Relaxed structures from a DFT study of the reaction W-O + H2 → W-H + H-O of one molecule with one W-O bond in amorphous WO3

They can include metastable forms, forms that only their symmetry keeps from distorting, and reference structures, such as a clean host or a free molecule. Many lattices were held, and may come from another functional. Learned potentials proposed many of the starting structures, and made any amorphous part.

A cell of the film after the reaction (2 H, 81 O and 27 W atoms), relaxed in r2SCAN+rVV10:
110
Lattice="11.4241 1.3302 -2.0647 1.1292 13.9252 0.4156 -1.9872 0.5118 13.5165" pbc="T T T"
O 11.342 9.735 -1.662
W 8.762 12.401 -1.073
O 6.942 12.086 -0.572
O 8.857 2.655 -0.313
O 4.669 6.149 -0.183
O 9.639 11.462 0.027
O 8.634 14.065 0.019
W 7.526 1.82 0.328
O 1.903 10.554 0.303
O 6.823 8.59 0.35
W 1.577 8.576 0.681
O 4.677 12.617 0.736
W 5.437 9.442 0.84
O 2.165 6.834 1.057
O 6.475 3.003 1.378
W 3.988 6.246 1.363
O 4.158 8.325 1.471
O 8.277 1.28 1.992
O 4.266 4.575 1.987
O 4.213 1.995 2.117
O 5.952 10.685 2.082
H 5.436 6.646 2.198
O 6.652 13.435 2.301
O 1.704 9.273 2.425
W 5.242 12.481 2.449
O 0.815 11.887 2.847
O 1.506 2.313 3.031
W 5.457 3.239 2.965
O 3.545 11.226 3.166
O 4.094 13.751 3.248
O 9.919 9.722 3.337
H 5.985 5.697 3.396
W 2.97 1.59 3.485
O 3.164 6.46 3.525
W 1.865 10.768 3.571
O 6.21 4.786 3.664
O 6.679 2.18 3.799
O 10.362 6.157 3.994
O 10.776 13.77 4.207
O 4.14 2.94 4.309
W 9.507 15.073 4.26
O 9.482 2.42 4.373
O 5.977 11.963 4.404
O 8.245 13.509 4.555
O 0.567 6.743 4.682
O 1.045 9.439 4.75
W 2.38 6.027 5.024
O 1.472 4.391 5.086
O 2.813 0.983 5.274
O 8.55 11.002 5.446
O 1.87 11.64 5.398
W 7.191 12.436 5.599
W 0.147 8.2 5.727
O 3.805 5.199 5.972
O 0.519 2.177 6.222
O 2.453 7.396 6.228
O 6.376 14.05 6.223
W 10.136 11.495 6.268
O 9.099 15.134 6.296
W 0.315 4.013 6.63
W 3.949 1.037 6.797
O 0.104 10.02 7.04
W 1.159 11.852 7.052
O 8.936 12.783 7.089
O 3.286 2.822 7.166
O 6.522 11.604 7.15
O 1.442 13.606 7.349
O 0.246 7.473 7.488
O 10.48 10.362 7.476
O 1.46 5.094 7.619
W 3.964 4.511 7.708
W 9.956 14.399 7.663
O 5.651 4.39 7.794
W -0.091 1.372 7.891
O 5.357 1.569 7.968
O 2.434 11.2 8.083
O -0.56 3.157 8.177
O 4.388 13.744 8.171
O 3.56 6.204 8.44
W 1.859 7.066 8.441
O -0.167 11.787 8.68
O 1.331 1.359 8.812
O 2.559 8.728 8.785
O 4.94 10.528 9.049
O 9.092 15.122 9.035
O 7.834 10.206 9.085
W 6.601 11.364 9.078
O 10.473 12.95 9.114
O 7.311 13.121 9.065
O -0.039 14.251 9.533
O 3.663 3.82 9.591
O 1.223 6.621 9.945
W 3.228 10.222 9.881
W 7.237 14.772 9.973
O 6.34 2.671 10.261
O 1.494 10.489 10.555
O 3.513 12.012 10.709
O 5.732 14.489 10.815
W 4.938 3.69 10.874
O 6.513 11.741 10.976
O 3.83 9.2 11.091
O 5.514 5.251 11.204
O 8.107 13.85 11.425
O 3.275 14.608 11.893
W 0.48 11.057 12.062
O 1.312 12.713 12.053
W 3.213 12.963 12.283
O 4.292 2.934 12.397
O 0.344 9.154 12.452
O 2.65 10.807 12.986

A cell of the film after the reaction (2 H, 81 O and 27 W atoms), relaxed in r2SCAN+rVV10:
110
Lattice="13.3709 -1.4436 -0.6375 -1.4466 11.2492 -0.8458 -0.6031 -0.8131 14.2125" pbc="T T T"
O 10.83 9.532 -1.275
W 4.966 8.26 -0.679
O 1.81 6.624 -0.47
O 6.737 4.267 -0.354
O -0.271 8.091 -0.111
O 5.767 6.928 -0.013
W 1.444 8.658 -0.034
O 5.833 9.698 0.13
O 3.35 8.426 0.231
W 7.113 0.233 0.269
O 11.16 4.799 0.276
O 4.309 2.635 0.467
O 1.415 10.433 0.533
O 1.87 1.771 0.653
W 3.613 0.993 1.201
O 5.314 0.386 1.271
O 8.012 1.115 1.396
O 1.366 8.207 1.974
O 6.181 7.155 2.748
O 3.316 1.353 2.936
O 3.442 9.718 3.158
W 1.842 9.193 3.407
O 0.813 10.7 3.581
W 6.119 6.918 4.425
O 3.146 3.284 4.506
O 4.355 5.861 4.555
O 6.812 5.214 4.744
W 2.539 1.353 4.809
O 1.746 8.205 4.904
O 7.668 7.731 5.063
O 5.036 8.404 5.137
O 0.946 1.789 5.219
W 3.54 4.629 5.593
O 1.943 5.69 5.573
O -0.452 6.947 6.029
O 7.783 3.06 6.241
O 3.437 1.185 6.261
O 5.107 4.119 6.407
W 1.166 7.12 6.509
W 7.044 4.543 6.573
O 8.454 5.791 6.657
O 5.906 6.647 6.774
O 3.255 7.497 7.033
W 8.057 7.664 6.98
W 4.88 8.242 6.977
O 2.654 4.093 7.233
O 9.594 8.371 7.162
O 6.78 8.964 7.242
O 0.96 8.894 7.315
O 4.446 9.978 7.534
O 7.992 0.363 7.653
O 11.647 4.375 8.147
O 1.146 6.05 8.09
O 7.054 4.561 8.463
W -0.008 9.927 8.496
O 0.258 -0.263 8.738
O 0.455 3.448 8.816
W 1.839 4.434 8.844
O 7.678 7.065 8.795
O -1.212 8.468 8.807
W 7 0.196 9.015
O 5.03 7.832 9.001
O 5.299 1.204 9.076
W 11.307 5.702 9.154
O 2.761 0.198 9.27
O 3.077 2.977 9.507
O 9.555 5.483 9.461
O 3.355 5.647 9.519
O 7.692 1.918 9.747
W 7.496 5.669 9.993
W 3.802 1.436 10.108
W 4.248 6.971 10.331
O 0.503 9.857 10.288
O 7.8 -0.61 10.396
O 11.015 7.563 10.438
O 2.781 8.207 10.35
O 5.754 5.708 10.476
O 8.639 9.243 10.806
O 9.851 0.896 10.885
O 1.358 4.834 10.879
O 7.954 4.141 11.021
O 4.387 -0.264 11.189
W 8.717 2.428 11.163
H -0.52 5.807 11.179
O -1.115 6.57 11.323
W 2.167 9.699 11.318
O 4.994 2.348 11.441
O 8.015 6.832 11.362
O 2.55 1.508 11.631
W 9.721 7.742 11.631
O 10.307 3.352 11.752
O 5.143 7.744 11.828
W 9.274 -0.455 12.09
O 3.241 6.26 12.161
O -0.066 0.655 12.362
O 8.019 1.677 12.546
O 10.104 6.074 12.498
O 1.061 8.324 12.471
O 3.481 9.461 12.531
W 2.039 4.787 12.557
W 1.339 1.319 13.037
W 11.05 4.535 12.971
O 7.74 -0.949 13.119
O 1.057 3.166 13.057
O 3.533 3.882 13.08
W 4.888 2.468 13.281
O 2.728 -0.275 13.403
O 10.23 0.034 13.403
H -0.881 5.073 13.387
O 5.704 0.791 13.476

A cell of the film after the reaction (2 H, 81 O and 27 W atoms), relaxed in r2SCAN+rVV10:
110
Lattice="12.829 -0.6131 0.3698 -0.6221 13.4066 -0.1375 0.381 -0.1346 13.0715" pbc="T T T"
O 4.756 0.175 0.291
O 6.551 1.961 0.377
H 7.195 6.728 0.419
H 6.106 8.897 0.394
O 1.418 8.76 0.458
O 9.214 1.494 0.589
O 4.923 10.839 0.575
W 10.541 0.165 0.745
O 6.448 6.201 0.781
O 8.731 7.507 0.817
W 8.031 2.917 1.044
O 2.139 6.141 1.15
W 10.125 8.453 1.141
O -0.164 10.882 1.055
O 3.92 8.37 1.312
O 11.057 12.229 1.357
O 2.664 11.73 1.58
W 2.329 7.681 1.842
W 5.798 1.048 1.938
O 8.467 12.56 1.859
W 5.567 9.329 1.96
O 6.874 4 2.142
O 9.723 9.927 2.091
O 6.984 10.369 2.318
O 9.409 3.367 2.428
O 10.958 7.549 2.47
O 4.968 12.853 2.495
O 10.932 1.027 2.551
W 6.51 5.765 2.583
O 7.316 1.473 2.713
O 6.077 7.845 2.741
O 4.535 2.071 2.757
O 0.762 8.232 2.828
W 11.623 11.246 2.86
O 4.318 10.266 3.061
O -0.045 12.892 3.168
W 8.305 11.475 3.26
W 3.197 11.717 3.437
O 7.918 6.114 3.48
O 3.004 7.192 3.531
W 10.396 2.381 3.591
O 4.98 5.526 3.55
O 3.175 0.144 3.67
O 11.858 9.628 3.817
O 10.105 11.773 3.834
O 1.863 10.876 4.062
O 11.857 3.284 4.228
W 12.083 7.803 4.232
O 7.36 12.392 4.332
W 3.412 1.829 4.404
O 3.595 3.67 4.544
O 1.458 5.221 4.504
W 3.213 5.575 4.525
O 11.964 5.921 4.491
O 8.267 9.848 4.53
O 9.403 1.831 4.857
O 1.678 1.903 4.937
O 4.212 12.202 5.001
O 10.261 7.819 5.119
O 0.005 8.652 5.44
O 11.892 0.54 5.676
W 12.26 4.521 5.704
O 4.344 1.287 5.775
W 8.826 8.695 5.776
O 3.829 9.227 6.011
O 3.537 6.086 6.107
O 7.568 7.607 6.14
O 11.507 10.728 6.216
W 0.288 1.768 6.311
O 0.238 3.625 6.271
O 10.716 4.438 6.417
O 0.141 6.382 6.614
O 2.136 11.36 6.731
W 4.396 12.931 6.714
O 6.505 0.288 7.11
O 1.258 0.407 7.083
O 9.3 9.579 7.318
W 3.18 10.033 7.36
W 0.116 7.945 7.601
O 4.663 11.314 7.553
O 1.699 8.785 7.683
W 11.03 10.416 7.815
O 10.015 12.104 8.011
O 3.741 0.128 8.068
O 11.594 8.588 8.056
O -0.26 11.706 8.251
O 12.102 1.282 8.356
W 1.432 12.695 8.428
O -0.042 7.259 9.149
O 3.847 9.316 9.059
W 11.026 0.09 9.26
O 2.256 11.314 9.299
O 1.656 0.339 9.839
O 9.594 0.825 9.821
O 10.287 10.255 9.909
O 11.201 12.667 10.472
W 3.217 9.916 10.692
O 1.438 9.267 10.928
O 4.354 11.382 11.194
W 10.708 10.859 11.52
O 3.986 8.745 11.662
O 12.434 10.55 11.89
O 2.31 11.037 12.329
O 9.675 12.206 12.382
O 10.07 9.546 12.538
W 0.733 9.797 12.643
O 12.148 0.817 12.932
O 8.746 3.924 12.906
O 12.058 8.113 13.021
W 4.02 11.738 13.048

A cell of the film with the gas or its products, at a minimum along the reaction's path (2 H, 81 O and 27 W atoms), relaxed in r2SCAN+rVV10:
110
Lattice="12.829 -0.6131 0.3698 -0.6221 13.4066 -0.1375 0.381 -0.1346 13.0715" pbc="T T T"
O 4.993 0.057 0.193
O 6.439 2.141 0.233
O 1.428 8.735 0.427
O 5.058 10.685 0.46
O 9.013 1.346 0.59
W 10.383 0.046 0.767
W 8.017 2.951 0.801
O 8.828 7.275 0.799
O -0.159 10.871 1.049
O 2.127 6.12 1.091
W 10.157 8.301 1.108
O 6.191 7.398 1.361
O 3.865 8.445 1.442
O 10.965 12.174 1.378
O 6.992 4.498 1.535
O 2.834 11.696 1.508
W 5.687 1.159 1.809
W 2.253 7.652 1.819
O 8.352 12.374 1.829
O 9.732 9.787 2.051
O 9.347 3.395 2.241
O 7.067 9.974 2.158
W 5.519 9.015 2.313
O 4.279 2.047 2.536
W 6.495 5.962 2.482
O 10.972 7.435 2.473
O 4.992 13.027 2.512
O 10.712 0.956 2.567
O 7.106 1.849 2.605
O 0.719 8.172 2.787
W 11.543 11.162 2.859
O 4.53 10.395 3.07
W 8.218 11.188 3.156
O -0.155 12.814 3.207
O 4.973 5.496 3.349
W 3.245 11.73 3.376
W 10.255 2.418 3.491
O 2.934 7.119 3.501
O 3.112 0.085 3.617
O 7.781 6.261 3.564
O 5.696 8.161 3.783
O 11.813 9.537 3.81
O 9.988 11.605 3.806
O 1.951 10.771 3.915
O 11.748 3.238 4.168
W 12.046 7.724 4.232
O 7.174 11.998 4.226
W 3.336 1.796 4.32
O 3.645 3.618 4.448
O 12.002 5.834 4.444
O 1.477 5.115 4.506
W 3.22 5.505 4.452
O 8.255 9.593 4.495
O 9.214 1.994 4.766
O 1.624 1.891 4.855
O 4.186 12.215 4.975
O 10.277 7.656 5.162
O 0.021 8.578 5.414
O 11.829 0.438 5.576
O 4.279 1.258 5.688
W 12.235 4.442 5.669
W 8.82 8.528 5.803
O 3.813 9.226 5.94
O 3.609 6.012 6.021
W 0.199 1.665 6.241
O 0.166 3.527 6.208
O 11.498 10.672 6.205
O 7.595 7.442 6.265
O 10.694 4.419 6.389
O 0.14 6.299 6.577
O 2.081 11.318 6.688
W 4.356 12.944 6.68
O 1.199 0.323 6.986
O 6.454 0.32 7.087
O 9.297 9.504 7.29
W 3.162 10.012 7.298
O 4.616 11.32 7.512
W 0.129 7.872 7.557
O 1.705 8.728 7.62
W 11.017 10.338 7.797
O 3.676 0.122 8.011
O 11.603 8.512 8.022
O 10.009 12.025 8.028
O 11.993 1.173 8.238
O -0.28 11.636 8.239
W 1.39 12.649 8.385
O 3.82 9.282 8.992
O -0.008 7.189 9.109
W 10.962 0.026 9.27
O 2.24 11.313 9.283
O 9.456 0.665 9.749
O 1.568 0.332 9.751
O 10.284 10.159 9.894
H 11.461 2.256 10.504
O 11.123 12.584 10.485
W 3.206 9.839 10.646
O 1.411 9.255 10.887
H 11.843 1.824 10.986
O 4.398 11.275 11.107
W 10.67 10.76 11.514
O 3.953 8.633 11.589
O 12.41 10.512 11.9
O 2.392 10.946 12.32
O 9.597 12.074 12.382
O 8.956 3.672 12.521
O 10.072 9.411 12.503
W 0.756 9.813 12.625
O 11.975 0.755 12.978
O 12.114 8.064 13.022
W 4.197 11.616 12.973

A cell of the film after the reaction (2 H, 81 O and 27 W atoms), relaxed in r2SCAN+rVV10:
110
Lattice="12.829 -0.6131 0.3698 -0.6221 13.4066 -0.1375 0.381 -0.1346 13.0715" pbc="T T T"
O 4.986 0.129 0.255
O 6.636 2.078 0.303
O 1.53 8.606 0.48
O 5.092 10.781 0.456
O 9.246 1.309 0.643
W 10.679 0.08 0.762
W 8.197 2.882 0.922
O 8.902 7.106 0.954
O -0.033 10.765 1.092
W 10.245 8.139 1.209
O 2.279 6.049 1.258
O 11.185 12.133 1.338
O 6.258 7.36 1.516
O 3.946 8.457 1.536
O 2.861 11.735 1.555
O 8.579 12.258 1.638
O 7.17 4.423 1.679
W 5.777 1.168 1.875
W 2.377 7.595 1.963
O 9.859 9.701 2.035
O 7.143 9.958 2.125
O 9.529 3.276 2.385
W 5.602 9.016 2.412
O 10.952 0.893 2.58
O 4.388 2.072 2.611
W 6.648 5.909 2.586
O 11.053 7.339 2.598
O 5.058 13.027 2.551
O 7.219 1.811 2.681
O 0.819 8.124 2.873
W 11.698 11.112 2.856
W 8.358 11.177 3.042
O 4.617 10.444 3.091
O -0.011 12.766 3.212
W 3.306 11.745 3.413
O 5.13 5.504 3.472
W 10.48 2.307 3.602
O 3.085 7.111 3.626
O 3.189 0.104 3.671
O 7.895 6.279 3.691
O 10.116 11.591 3.727
O 5.8 8.275 3.928
O 11.918 9.506 3.85
O 2.03 10.759 3.95
O 7.342 12.092 4.054
O 11.895 3.242 4.286
W 12.149 7.708 4.341
W 3.385 1.808 4.394
O 3.763 3.632 4.539
O 8.367 9.642 4.452
W 3.364 5.498 4.614
O 12.086 5.831 4.585
O 9.428 1.828 4.849
O 1.611 5.202 4.759
O 1.696 1.953 4.893
O 4.221 12.22 5.04
O 10.38 7.718 5.262
O 11.968 0.492 5.511
O 0.135 8.603 5.5
O 4.272 1.242 5.797
W 12.308 4.457 5.843
W 8.906 8.627 5.816
O 3.741 9.223 6.013
O 3.848 5.994 6.158
O 11.558 10.86 6.214
O 0.271 3.549 6.34
O 7.671 7.567 6.306
W 0.196 1.679 6.355
O 10.729 4.339 6.46
O 2.118 11.395 6.734
O 0.04 6.368 6.767
W 4.328 12.932 6.752
O 1.315 0.415 7.071
O 6.458 0.301 7.153
O 9.32 9.676 7.264
W 3.114 10.032 7.37
O 4.621 11.316 7.562
W 0.037 8.003 7.686
O 1.65 8.814 7.774
W 10.994 10.596 7.795
O 11.58 8.675 8.008
O 3.721 0.124 8.132
H 7.655 0.268 8.129
H 9.794 2.002 8.148
O 10.086 12.186 8.076
O 11.896 1.066 8.176
O -0.258 11.721 8.303
W 1.387 12.686 8.482
O 8.393 0.21 8.803
W 10.179 0.523 8.899
O 3.865 9.305 9.032
O 2.249 11.304 9.32
O 12.657 6.781 9.631
O 1.577 0.309 9.902
O 10.331 10.277 9.93
O 10.418 0.903 10.531
W 3.277 9.862 10.69
O 1.513 9.167 10.95
O 4.382 11.366 11.131
O 4.104 8.704 11.626
W 10.69 10.515 11.632
O 12.436 10.342 11.942
O 10.034 12.133 12.206
O 2.423 10.887 12.385
O 9.972 9.179 12.518
O 9.122 3.657 12.672
W 0.865 9.662 12.69
O 12.26 0.844 13.036
W 4.203 11.683 13.009
O 12.175 7.944 13.114

A cell of the film after the gas was taken out (81 O and 27 W atoms), relaxed in r2SCAN+rVV10:
108
Lattice="12.829 -0.6131 0.3698 -0.6221 13.4066 -0.1375 0.381 -0.1346 13.0715" pbc="T T T"
O 4.967 0.06 0.201
O 6.418 2.142 0.24
O 1.423 8.723 0.419
O 5.049 10.691 0.466
O 8.988 1.339 0.593
W 10.377 0.055 0.735
W 7.999 2.947 0.805
O 8.82 7.271 0.803
O -0.165 10.865 1.033
O 2.127 6.117 1.084
W 10.153 8.296 1.101
O 10.967 12.187 1.345
O 6.182 7.394 1.373
O 3.86 8.45 1.45
O 6.984 4.498 1.545
O 2.822 11.694 1.518
W 5.663 1.165 1.816
W 2.25 7.649 1.815
O 8.351 12.373 1.808
O 9.733 9.79 2.035
O 9.335 3.391 2.241
O 7.062 9.972 2.156
W 5.514 9.017 2.323
O 10.735 0.968 2.531
O 4.254 2.047 2.549
W 6.491 5.961 2.494
O 10.973 7.437 2.466
O 4.976 13.031 2.516
O 7.079 1.859 2.612
O 0.723 8.188 2.783
W 11.542 11.17 2.829
O 4.527 10.399 3.077
W 8.217 11.194 3.14
O -0.159 12.826 3.178
O 4.973 5.493 3.369
W 3.24 11.733 3.385
W 10.261 2.412 3.475
O 2.923 7.103 3.498
O 3.098 0.086 3.638
O 7.782 6.264 3.569
O 5.691 8.165 3.793
O 11.81 9.547 3.795
O 9.991 11.614 3.782
O 1.95 10.771 3.93
O 11.747 3.235 4.169
W 12.048 7.739 4.224
O 7.178 12.008 4.212
W 3.324 1.796 4.339
O 12.022 5.842 4.43
O 3.649 3.614 4.472
O 1.476 5.097 4.518
W 3.216 5.501 4.463
O 8.265 9.604 4.488
O 9.226 1.951 4.741
O 1.611 1.905 4.88
O 4.19 12.217 4.979
O 10.278 7.652 5.146
O 0.019 8.589 5.408
O 11.826 0.435 5.659
O 4.263 1.254 5.707
W 12.227 4.453 5.657
W 8.823 8.525 5.789
O 3.839 9.237 5.942
O 3.597 6.023 6.029
O 0.138 3.543 6.235
O 7.594 7.442 6.248
O 11.508 10.656 6.192
W 0.212 1.687 6.288
O 10.678 4.457 6.361
O 0.135 6.305 6.572
O 2.102 11.324 6.691
W 4.36 12.941 6.688
O 1.226 0.347 7.018
O 6.456 0.325 7.086
O 9.309 9.485 7.281
W 3.177 10.012 7.301
O 4.632 11.32 7.52
W 0.142 7.872 7.555
O 1.72 8.726 7.602
W 11.024 10.33 7.785
O 3.692 0.116 8.035
O 11.615 8.511 8.029
O 9.986 12.005 7.995
O -0.281 11.648 8.227
O 12.051 1.186 8.333
W 1.403 12.645 8.397
O 3.833 9.277 8.995
O 0.023 7.192 9.109
W 10.982 -0.011 9.249
O 2.242 11.29 9.279
O 1.592 0.306 9.784
O 9.536 0.709 9.794
O 10.28 10.156 9.883
O 11.148 12.577 10.471
W 3.214 9.832 10.647
O 1.417 9.243 10.883
O 4.397 11.271 11.113
W 10.668 10.749 11.505
O 3.958 8.628 11.595
O 12.408 10.498 11.888
O 2.388 10.935 12.322
O 9.593 12.067 12.357
O 8.933 3.669 12.525
O 10.069 9.397 12.489
W 0.751 9.797 12.613
O 11.932 0.775 12.914
O 12.109 8.051 13.012
W 4.182 11.615 12.979

A cell of the film with the gas or its products, at a minimum along the reaction's path (2 H, 81 O and 27 W atoms), relaxed in r2SCAN+rVV10:
110
Lattice="11.4241 1.3302 -2.0647 1.1292 13.9252 0.4156 -1.9872 0.5118 13.5165" pbc="T T T"
O 11.603 9.234 -1.207
O 6.925 12.091 -0.612
O 8.971 2.489 -0.419
O 4.345 9.678 -0.067
O 9.638 11.309 -0.123
O 5.278 6.103 -0.024
O 8.713 13.951 0.029
O 7.077 8.896 0.146
O 1.633 10.373 0.218
W 7.627 1.731 0.284
W 1.773 8.439 0.697
O 4.676 12.497 0.731
O 2.843 6.927 0.978
W 5.669 9.22 1.047
O 6.629 3.077 1.197
O 4.014 4.291 1.536
W 4.458 6.045 1.464
O 8.324 1.323 1.993
O 4.539 1.878 2.065
O 5.214 7.787 2.094
O 6.034 10.664 2.121
O 6.752 13.369 2.167
O 2.223 9.224 2.367
H 9.42 11.813 2.442
W 5.336 12.457 2.448
H 9.663 12.516 2.393
W 5.546 3.434 2.697
O 0.963 11.719 2.681
O 1.75 2.376 2.77
O 5.844 5.244 2.756
O 10.019 9.59 3.236
O 4.26 13.81 3.201
O 3.682 11.306 3.282
W 3.181 1.689 3.362
O 3.325 6.236 3.488
W 2.022 10.71 3.536
O 6.859 2.61 3.716
W 8.365 1.311 3.868
O 10.481 6.163 3.975
O 4.24 3.176 4.069
O 10.735 13.879 4.285
O 9.55 2.506 4.419
O 6.04 12.041 4.361
O 8.169 13.745 4.512
O 0.698 6.66 4.573
O 1.096 9.384 4.611
W 2.512 5.934 4.996
O 1.594 4.322 5.12
O 2.949 1.168 5.172
O 8.582 11.143 5.239
O 1.847 11.635 5.349
W 0.256 8.106 5.606
W 7.234 12.548 5.564
O 3.923 5.192 6.022
O 2.522 7.366 6.145
W 10.161 11.537 6.123
O 0.605 2.169 6.247
O 6.384 14.095 6.25
O 9.082 15.251 6.309
W 0.401 4.004 6.662
W 3.944 1.108 6.781
O 0.119 10.044 6.916
W 1.152 11.879 7.002
O 8.928 12.84 6.951
O 6.556 11.618 7.067
O 3.306 2.875 7.207
O 10.408 10.344 7.297
O 1.472 13.63 7.318
O 0.315 7.473 7.397
O 1.544 5.106 7.633
W 9.952 14.413 7.614
W 4.024 4.548 7.778
W -0.055 1.364 7.891
O 5.709 4.409 7.913
O 5.363 1.582 7.957
O 2.389 11.22 8.071
O 4.319 13.8 8.09
O -0.499 3.167 8.18
W 1.9 7.086 8.395
O 3.62 6.248 8.466
O 2.587 8.753 8.698
O -0.151 11.776 8.667
O 1.343 1.339 8.852
O 7.784 10.184 9.039
O 4.891 10.564 8.976
W 6.567 11.36 8.985
O 10.423 12.887 9.02
O 7.3 13.113 9.001
O 9.116 15.086 9.023
O -0.019 14.23 9.52
O 3.678 3.845 9.638
O 1.237 6.697 9.902
W 3.219 10.197 9.883
W 7.239 14.745 9.945
O 6.384 2.633 10.229
O 1.469 10.333 10.587
O 3.458 11.903 10.797
O 5.73 14.486 10.788
W 4.986 3.636 10.882
O 6.447 11.74 10.886
O 3.872 9.138 11.029
O 5.571 5.17 11.307
O 8.104 13.79 11.373
O 3.138 14.543 11.878
W 0.334 10.868 12.013
O 1.328 12.412 12.169
O 0.098 8.981 12.337
W 3.173 12.924 12.349
O 4.357 2.779 12.352
W 6.772 12.846 12.38

A cell of the film with the gas or its products, at a minimum along the reaction's path (2 H, 81 O and 27 W atoms), relaxed in r2SCAN+rVV10:
110
Lattice="11.4241 1.3302 -2.0647 1.1292 13.9252 0.4156 -1.9872 0.5118 13.5165" pbc="T T T"
O 11.455 9.083 -1.39
O 6.86 12.057 -0.556
O 8.891 2.457 -0.39
H 12.027 13.413 -0.301
O 5.126 6.076 -0.003
O 4.201 9.634 -0.011
O 9.594 11.327 -0.031
O 8.619 13.93 0.089
O 6.95 8.866 0.164
W 7.542 1.711 0.326
W 1.608 8.355 0.628
O 4.593 12.433 0.804
O 2.715 6.907 1.053
W 5.549 9.173 1.082
O 6.522 3.042 1.221
W 4.337 5.998 1.503
O 3.899 4.247 1.574
H 11.707 12.469 1.81
O 8.252 1.319 2.028
O 4.454 1.826 2.117
O 5.114 7.738 2.126
O 1.481 11.932 2.146
O 5.918 10.591 2.183
O 1.864 9.222 2.343
O 6.651 13.286 2.255
W 5.229 12.384 2.537
W 5.457 3.393 2.738
O 1.661 2.321 2.833
O 5.753 5.203 2.765
O 10.237 9.884 3.059
O 4.163 13.761 3.261
W 3.098 1.639 3.415
O 3.624 11.234 3.448
O 3.311 6.186 3.536
W 1.907 10.692 3.469
O 6.778 2.6 3.749
W 8.315 1.303 3.903
O 10.419 6.237 3.976
O 4.147 3.144 4.106
O 10.688 13.888 4.318
O 9.477 2.522 4.439
O 6.006 11.985 4.432
O 8.103 13.743 4.548
O 0.749 6.724 4.574
O 1.573 9.367 4.826
W 2.503 5.879 5.046
O 2.897 1.121 5.233
O 1.524 4.326 5.151
O 8.602 11.159 5.236
O 1.853 11.796 5.369
W 0.397 8.192 5.609
W 7.218 12.517 5.605
O 3.912 5.125 6.073
W 10.178 11.578 6.12
O 2.542 7.278 6.24
O 0.543 2.215 6.289
O 6.333 14.031 6.329
O 9.029 15.254 6.347
W 0.296 4.045 6.712
W 3.894 1.067 6.837
O 0.159 10.117 6.929
W 1.174 11.927 7.001
O 8.908 12.841 6.96
O 6.595 11.558 7.128
O 3.296 2.835 7.262
O 10.425 10.38 7.289
O 0.302 7.531 7.38
O 1.424 13.689 7.381
W 9.922 14.416 7.638
O 1.47 5.11 7.666
W 4.004 4.514 7.836
W -0.116 1.398 7.927
O 5.33 1.519 8.027
O 5.687 4.381 8.001
O 2.403 11.253 8.081
O -0.622 3.207 8.19
O 4.245 13.794 8.17
W 1.881 7.096 8.402
O 3.577 6.208 8.518
O 2.579 8.757 8.702
O -0.172 11.82 8.706
O 1.269 1.433 8.905
O 4.882 10.573 9.029
W 6.582 11.313 9.035
O 10.399 12.857 9.01
O 7.775 10.115 9.126
O 7.332 13.054 9.082
O 9.089 15.045 9.077
O -0.081 14.274 9.565
O 3.627 3.804 9.683
O 1.177 6.72 9.895
W 3.19 10.211 9.893
W 7.22 14.703 9.998
O 6.341 2.586 10.288
O 1.424 10.306 10.582
O 5.711 14.397 10.836
W 4.94 3.603 10.922
O 3.392 11.89 10.854
O 3.826 9.137 11.035
O 6.437 11.696 10.958
O 5.518 5.138 11.355
O 8.077 13.782 11.484
W 0.289 10.811 12.004
O 3.065 14.509 11.965
O 1.258 12.354 12.233
O 0.073 8.895 12.313
O 4.282 2.748 12.375
W 6.711 12.816 12.433
W 3.105 12.888 12.428
O -0.565 10.773 13.658
